DFT results

Q: What does r²SCAN+rVV10 give for amorphous Si87Sr13 oxynitride with 67% N (remark: a learned potential made the glass)?
A: The harmonic specific heat at 500 K is 0.837 J/g·K and the harmonic specific heat at 600 K is 0.893 J/g·K.

Task: estimate the r²SCAN+rVV10 result for a-Al-Y-Hf-Zr-O (cation ratio Al:Y:Hf:Zr = 49:24:18:9) (remark: a learned potential made the glass).
Answer: 300 K min. thermal conductivity (Cahill-Pohl) 1.1 W m⁻¹ K⁻¹, high-temperature limit of the Cahill-Pohl minimum thermal conductivity 1.2 W m⁻¹ K⁻¹, longitudinal acoustic (LA) sound velocity v$_{LA}$ 5.78 km s⁻¹ and shear sound velocity 3.05 km s⁻¹

Task: estimate the r²SCAN+rVV10 result for amorphous Si46Te31S23 (remark: a learned potential made the glass; its conductivities tend to be high).
Answer: 300 K min. thermal conductivity (Cahill-Pohl) 0.39 W m⁻¹ K⁻¹, high-temperature limit of the Cahill-Pohl minimum thermal conductivity 0.40 W m⁻¹ K⁻¹, longitudinal acoustic (LA) sound velocity v$_{LA}$ 3.21 km s⁻¹ and shear sound velocity 1.83 km s⁻¹

Task: estimate the r²SCAN+rVV10 result for amorphous Si93N7 at 2.336 g/cm³ (remark: a learned potential made the glass).
Answer: harmonic specific heat at 500 K 0.837 J/g·K and harmonic specific heat at 600 K 0.861 J/g·K

Q: What does r²SCAN+rVV10 give for a-C:H (9 at.% H, 2.375 g/cm3) (remark: a learned potential made the glass)?
A: The harmonic specific heat at 100 K is 0.119 J/g·K, the harmonic specific heat at 150 K is 0.264 J/g·K, the harmonic specific heat at 200 K is 0.433 J/g·K, the harmonic specific heat at 250 K is 0.608 J/g·K, the harmonic specific heat at 300 K is 0.778 J/g·K and the harmonic specific heat at 400 K is 1.08 J/g·K.

Task: estimate the r²SCAN+rVV10 result for a-Hf$_{24.4}$La$_{16.2}$O$_{32.1}$N$_{27.3}$ (remark: a learned potential made the glass).
Answer: high-frequency dielectric constant ε$_{∞}$ 5.56 and ε(0) 25.2

Task: estimate the r²SCAN+rVV10 result for a-ZTO (Sn:Zn = 67:33) (remark: a learned potential made the glass).
Answer: harmonic specific heat at 100 K 0.173 J/g·K, harmonic specific heat at 150 K 0.255 J/g·K, harmonic specific heat at 200 K 0.318 J/g·K, harmonic specific heat at 250 K 0.365 J/g·K, harmonic specific heat at 300 K 0.399 J/g·K and harmonic specific heat at 400 K 0.443 J/g·K

Task: estimate the r²SCAN+rVV10 result for a-Zn-In-Sn-Ga-O (cation ratio Zn:In:Sn:Ga = 40:28:25:7) (remark: a learned potential made the glass).
Answer: density d 6.19 g/cm3

Task: estimate the r²SCAN+rVV10 result for a-ITZO (Zn:In:Sn = 41:38:21) (remark: a learned potential made the glass; this method failed its lab check; its conductivities tend to be low).
Answer: Allen-Feldman thermal conductivity at 100 K 0.464 W m⁻¹ K⁻¹, Allen-Feldman thermal conductivity at 150 K 0.603 W m⁻¹ K⁻¹, Allen-Feldman thermal conductivity at 200 K 0.698 W m⁻¹ K⁻¹, Allen-Feldman thermal conductivity at 250 K 0.762 W m⁻¹ K⁻¹, Allen-Feldman thermal conductivity at 400 K 0.859 W m⁻¹ K⁻¹ and Allen-Feldman thermal conductivity at 500 K 0.887 W m⁻¹ K⁻¹

Q: What does r²SCAN+rVV10 give for amorphous aluminum lanthanum oxynitride (La/(Al+La) = 0.27, N/(N+O) = 0.47) (remark: a learned potential made the glass)?
A: The harmonic specific heat at 500 K is 0.629 J/g·K and the harmonic specific heat at 600 K is 0.657 J/g·K.

Task: estimate the r²SCAN with HSE06's shift result for amorphous silicon-antimony-selenium (15 at.% Si, 15 at.% Sb and 70 at.% Se) (remark: a learned potential made the glass; this method failed a lab check: Tauc gap, between like materials).
Answer: theoretical optical band gap E$_{g}$ from the Tauc plot 1.788 eV

Q: What does r²SCAN+rVV10 give for amorphous germanium-silicon-tellurium-selenium (25 at.% Ge, 25 at.% Si, 28 at.% Te and 22 at.% Se) (remark: a learned potential made the glass)?
A: The volumetric mass density is 4.341 g/cm3, the E is 26.755 GPa, the mean coordination number (MCN) is 2.993, the mean bond distance is 2.487 Å and the formation energy per atom (E$_{form}$) is -0.052 eV per atom.